First-principles data

Crystal, Space group, System, Theory, Remark, Electron affinity [eV]
bismuth indium telluride (BiIn3Te6), P21/m, "ultrathin sheet, 2 layers thick", r2SCAN, -, 4.39
In3Al2N3P2, Cm, "(010) face, 5.4 Å thick", HSEsol, -, 4.17
yttrium copper oxide (YCuO3), Pnma, "(100) face, 12.4 Å thick", HSE06, -, 5.09
lanthanum palladium oxide (La2Pd2O5), P42/m, "(101) face, 8.5 Å thick", LAK, -, 3.68
cesium thallium arsenide (Cs2TlAs), P21/m, "(010) face, 7.5 Å thick", TASK, -, 0.44
Ga2TeSe, -, "neutral selenium vacancy (V_Se) in a sheet, simulation box of 32 atoms", r²SCAN+D3(BJ), -, 4.53
PtSe2Br2, C2/m, "ultrathin sheet, 1L", HLE17, -, 7.01
zirconium(II) bromide (ZrBr2), R-3, "(10-11) face, 14.5 Å thick", HLE16, -, 5.90
Ag2BrI, P63mc, "ultrathin sheet, 3 layers thick", LDA, doubtful, 5.46
cesium sodium tantalum sulfide (CsNa2TaS4), I-42m, "(100) face, 10.8 Å thick", TM, -, 3.28
lead zinc telluride (PbZnTe2), R3m, "ultrathin sheet, 2 layers thick", r²SCAN+D3(BJ), doubtful, 4.26
SrMgSn, Pnma, "(001) surface, 4.4 Å film", PBEsol, -, 2.15
RbKMnF6, F-43m, "(110) surface, 8.8 Å film", HSE06, -, 4.14
cesium sodium magnesium oxide (CsNaMgO2), C2/c, "(110) face, 10.0 Å thick", r²SCAN+rVV10, -, 0.56
magnesium nickel oxide (MgNiO3), Pnma, "(100) face, 10.2 Å thick", r2SCAN, -, 6.41
GeSbTe, Pnna, "ultrathin sheet, 2 layers thick", TASK, -, 3.44